## Si–V_O–Sr complex (threefold O site) in ZrO2 at Δμ(O) = −3 eV
HSE06 results
defect relaxation energy for the first captured electron: 1.54 eV
vertical trap depth of the first electron: 2.15 eV
U_eff: -0.774 eV
E_b: 2.84 eV